When SrPd2P2 (space group I4/mmm) is calculated with r²SCAN, the bulk modulus is 112 GPa.
We ran r²SCAN on HfPd6Zn5 (space group Cmmm) and found that its bulk modulus is 160 GPa.
We ran r²SCAN on CaScF5 (space group C2/c) and found that its bulk modulus is 74 GPa.
Measurements on Pr (P63/mmc) find a bulk modulus of 30.6 GPa. When fcc praseodymium (space group Fm-3m) is calculated with r²SCAN, the bulk modulus is 32 GPa.
When AlSnO(BO3) (space group Pnma) is calculated with r²SCAN, the bulk modulus is 99 GPa.
We ran r²SCAN on CaTiSeO6 (space group P-31c) and found that its bulk modulus is 119 GPa.
When ZrNb2Sn (space group Cmcm) is calculated with r²SCAN, the bulk modulus is 139 GPa.
We ran r²SCAN on Sr3In5 (space group Cmcm) and found that its bulk modulus is 37 GPa.
When CH4N5Cl (space group Cc) is calculated with r2SCAN+rVV10, the bulk modulus is 16 GPa.
When ZnVO3 (space group P-1) is calculated with r2SCAN+U, the bulk modulus is 100 GPa.
We ran r²SCAN on Ni3MnSe4 (space group P-43m) and found that its bulk modulus is 40 GPa.
We ran r²SCAN on HfTiCN (space group R3m) and found that its bulk modulus is 264 GPa.
We ran r²SCAN on Mg2In3CrS8 (space group R-3m) and found that its bulk modulus is 75 GPa.
We ran r²SCAN on Ti3Ni3Pt2 (space group Pmmm) and found that its bulk modulus is 203 GPa.
When Ca7Mg6Si14 (space group P6/mmm) is calculated with r²SCAN, the bulk modulus is 55 GPa.
When LaY3Se4 (space group P63/mmc) is calculated with r2SCAN+rVV10, the bulk modulus is 82 GPa.
We ran r²SCAN on Au2AlSn (space group P21/m) and found that its bulk modulus is 97 GPa.
When LaIrO3 (space group Pnma) is calculated with r²SCAN, the bulk modulus is 202 GPa.
We ran r²SCAN on LaAgAl3 (space group I4mm) and found that its bulk modulus is 82 GPa.
We ran r2SCAN+rVV10 on BaGeAs2 (space group I-42d) and found that its bulk modulus is 46 GPa.
We ran r2SCAN+rVV10 on xenon tetrafluoride (XeF4) (space group P21/c) and found that its bulk modulus is 18 GPa.
When Sr2InSbO6 (space group C2/m) is calculated with r²SCAN, the bulk modulus is 154 GPa.
We ran r²SCAN on Y3Ru2Pd (space group P4/mmm) and found that its bulk modulus is 111 GPa.
We ran r2SCAN+U on MgNi4CoO8 (space group P-1) and found that its bulk modulus is 156 GPa.